DFT-r2SCAN gives Li on Ga's site next to Sn on Ga's site in β-Ga2O3 [C2/m] (charge -1, on the Ga site with 6 O at 1.94 to 2.07 Å) (remark: such values missed their lab check) a ΔE<sub>B</sub>(O 1s) w.r.t. perfect bulk (initial-state approx., 1 atom, 3.3 Å from defect center) of -1.39 eV, an initial-state O 1s BE shift vs. pristine bulk (one atom at 3.4 Å from the defect center, lower-valued of 2 distinct environments there) of -1.11 eV, an O 1s BE shift vs. defect-free bulk in the initial-state approximation (single atom 3.4 Å from the defect centre, higher-valued of 2 environments at this distance) of 0.10 eV and a ΔE<sub>B</sub>(O 1s) w.r.t. perfect bulk (initial-state approx., 1 atom, 3.5 Å from defect center) of 0.07 eV. DFT-r2SCAN gives Zr on the Y site next to an O interstitial (Zr<sub>Y</sub>–O<sub>i</sub>) in C-type O<sub>3</sub>Y<sub>2</sub> (charge state +1, at the Y site coordinated by 6 O at 2.25–2.33 Å) (remark: such values missed their lab check) a ΔE<sub>B</sub>(O 1s) w.r.t. perfect bulk (initial-state approx., 1 atom, 1.1 Å from defect center) of 3.06 eV, a ΔE<sub>B</sub>(O 1s) w.r.t. perfect bulk (initial-state approx., 1 atom, 1.5 Å from defect center) of 2.93 eV, a ΔE<sub>B</sub>(O 1s) w.r.t. perfect bulk (initial-state approx., 1 atom, 2.2 Å from defect center) of 0.49 eV, an initial-state O 1s BE shift vs. pristine bulk (one atom at 2.3 Å from the defect center, lower-valued of 2 distinct environments there) of 0.44 eV, an O 1s BE shift vs. defect-free bulk in the initial-state approximation (single atom 2.3 Å from the defect centre, higher-valued of 2 environments at this distance) of 0.60 eV and a ΔE<sub>B</sub>(O 1s) w.r.t. perfect bulk (initial-state approx., 1 atom, 2.9 Å from defect center) of 0.52 eV. DFT-r2SCAN gives F on O's site next to Sr on Zr's site in monoclinic ZrO2 [P21/c] (charge -1, on the O site with 3 Zr at 2.05 to 2.16 Å) (remark: such values missed their lab check) a ΔE<sub>B</sub>(O 1s) w.r.t. perfect bulk (initial-state approx., 1 atom, 2.3 Å from defect center) of -0.44 eV, an initial-state O 1s BE shift vs. pristine bulk (one atom at 2.5 Å from the defect center, lower-valued of 2 distinct environments there) of -0.65 eV, an O 1s BE shift vs. defect-free bulk in the initial-state approximation (single atom 2.5 Å from the defect centre, higher-valued of 2 environments at this distance) of -0.58 eV, a ΔE<sub>B</sub>(O 1s) w.r.t. perfect bulk (initial-state approx., 1 atom, 2.8 Å from defect center) of -0.63 eV, an initial-state O 1s BE shift vs. pristine bulk (one atom at 3.1 Å from the defect center, lower-valued of 2 distinct environments there) of -0.53 eV and an O 1s BE shift vs. defect-free bulk in the initial-state approximation (single atom 3.1 Å from the defect centre, higher-valued of 2 environments at this distance) of -0.07 eV. DFT-r2SCAN gives Ta on the Hf site next to a H interstitial defect (Ta<sub>Hf</sub>–H<sub>i</sub>) in HfO<sub>4</sub>Zr [No. 7] (polar orthorhombic phase, alternating Hf/Zr (001) layers, charge state 0) (remark: such values missed their lab check) an initial-state O 1s core-level binding energy shift relative to pristine bulk for an atom 1.9 Å from the defect center (3rd highest value among 3 inequivalent site types at that distance) of 0.03 eV, an O 1s BE shift vs. defect-free bulk in the initial-state approximation (single atom 1.9 Å from the defect centre, 2nd highest in value of 3 environments at this distance) of 0.34 eV, an initial-state O 1s core-level binding-energy shift relative to the perfect crystal (single atom 1.9 Å from the defect center, highest value among 3 inequivalent sites at that distance) of 0.51 eV, a ΔE<sub>B</sub>(O 1s) w.r.t. perfect bulk (initial-state approx., 1 atom, 2.0 Å from defect center) of 0.22 eV, a ΔE<sub>B</sub>(O 1s) w.r.t. perfect bulk (initial-state approx., 1 atom, 2.8 Å from defect center) of 0.14 eV and an initial-state O 1s BE shift vs. pristine bulk (one atom at 2.9 Å from the defect center, lower-valued of 2 distinct environments there) of -0.11 eV. DFT-r2SCAN predicts that Al on the Sc site next to F on the O site (Al<sub>Sc</sub>–F<sub>O</sub>) in cubic O<sub>3</sub>Sc<sub>2</sub> [No. 206] (net charge -1, on the scandium lattice site with 6 Sc–O bonds of 2.12 Å) (remark: such values missed their lab check) has an O 1s BE shift vs. defect-free bulk in the initial-state approximation (single atom 3.4 Å from the defect centre, higher-valued of 2 environments at this distance) of -0.09 eV, a ΔE<sub>B</sub>(O 1s) w.r.t. perfect bulk (initial-state approx., 1 atom, 3.6 Å from defect center) of -0.06 eV, a ΔE<sub>B</sub>(O 1s) w.r.t. perfect bulk (initial-state approx., 1 atom, 4.6 Å from defect center) of -0.35 eV and a ΔE<sub>B</sub>(O 1s) w.r.t. perfect bulk (initial-state approx., 1 atom, 4.8 Å from defect center) of -0.34 eV. DFT-r2SCAN predicts that Pb on the Mg site (Pb<sub>Mg</sub>) in rocksalt MgO (in the q = 0 charge state) (remark: such values missed their lab check) has an initial-state O 1s core-level shift (CLS) in binding energy vs. pristine bulk, mean over 6 atoms 2.3 Å from the defect centre of -0.11 eV. DFT-r2SCAN gives Sn on the Hf site next to a Li interstitial defect (Sn<sub>Hf</sub>–Li<sub>i</sub>) in monoclinic HfO<sub>2</sub> (in the q = +1 charge state) (remark: such values missed their lab check) an initial-state O 1s BE shift vs. pristine bulk (one atom at 2.9 Å from the defect center, lower-valued of 2 distinct environments there) of 0.38 eV, an O 1s BE shift vs. defect-free bulk in the initial-state approximation (single atom 2.9 Å from the defect centre, higher-valued of 2 environments at this distance) of 0.50 eV, a ΔE<sub>B</sub>(O 1s) w.r.t. perfect bulk (initial-state approx., 1 atom, 3.1 Å from defect center) of 0.45 eV and a ΔE<sub>B</sub>(O 1s) w.r.t. perfect bulk (initial-state approx., 1 atom, 3.6 Å from defect center) of 0.18 eV. DFT-r2SCAN gives an oxygen divacancy (v<sub>O</sub>–v<sub>O</sub>) in rhombohedral AlLaO<sub>3</sub> (in the q = +2 charge state) (remark: such values missed their lab check) an initial-state O 1s core-level shift (CLS) in binding energy vs. pristine bulk, mean over 2 atoms 2.3 Å from the defect centre of 0.34 eV, an initial-state O 1s core-level shift (CLS) in binding energy vs. pristine bulk, mean over 2 atoms 3.0 Å from the defect centre of 0.52 eV, a ΔE<sub>B</sub>(O 1s) w.r.t. perfect bulk (initial-state approx., 1 atom, 3.1 Å from defect center) of 0.41 eV, a ΔE<sub>B</sub>(O 1s) w.r.t. perfect bulk (initial-state approx., 1 atom, 3.3 Å from defect center) of 0.49 eV, a ΔE<sub>B</sub>(O 1s) w.r.t. perfect bulk (initial-state approx., 1 atom, 3.4 Å from defect center) of 0.46 eV and an initial-state O 1s core-level shift (CLS) in binding energy vs. pristine bulk, mean over 2 atoms 3.5 Å from the defect centre of 0.45 eV. DFT-r2SCAN gives Al on La's site next to Zr on La's site in hexagonal La2O3 [P-3m1] (charge -1) (remark: such values missed their lab check) an initial-state O 1s core-level shift (CLS) in binding energy vs. pristine bulk, mean over 2 atoms 4.1 Å from the defect centre of -0.41 eV and a ΔE<sub>B</sub>(O 1s) w.r.t. perfect bulk (initial-state approx., 1 atom, 5.3 Å from defect center) of -0.30 eV. DFT-r2SCAN gives Mg on the Ti site next to Nb on the Ti site (Mg<sub>Ti</sub>–Nb<sub>Ti</sub>) in tetragonal O<sub>3</sub>SrTi [No. 140] (in the q = -1 charge state) (remark: such values missed their lab check) an O 1s BE shift vs. defect-free bulk in the initial-state approximation (single atom 2.9 Å from the defect centre, higher-valued of 2 environments at this distance) of 0.17 eV, a ΔE<sub>B</sub>(O 1s) w.r.t. perfect bulk (initial-state approx., 1 atom, 3.9 Å from defect center) of 0.06 eV and a ΔE<sub>B</sub>(O 1s) w.r.t. perfect bulk (initial-state approx., 1 atom, 4.0 Å from defect center) of -0.31 eV.